{"compound": "copper mercury indium telluride CuHgInTe3", "space_group": "Cm, monoclinic", "method": "r2SCAN+rVV10", "square root of the a-axis mean-square displacement of Cu at 298 K [Å]": 0.147, "rms displacement of Cu along the b axis at 298 K [Å]": 0.138, "rms displacement of Cu along c at 298 K [Å]": 0.151, "square root of the a-axis mean-square displacement of Hg at 298 K [Å]": 0.157, "rms displacement of Hg along the b axis at 298 K [Å]": 0.182, "rms displacement of Hg along c at 298 K [Å]": 0.172}
{"compound": "As3O9Sc", "space_group": "Cc, monoclinic", "method": "r²SCAN", "square root of the a-axis mean-square displacement of Sc at 298 K [Å]": 0.083, "rms displacement of Sc along the b axis at 298 K [Å]": 0.089, "rms displacement of Sc along c at 298 K [Å]": 0.084, "square root of the a-axis mean-square displacement of As at 298 K [Å]": 0.084, "rms displacement of As along the b axis at 298 K [Å]": 0.085, "rms displacement of As along c at 298 K [Å]": 0.086}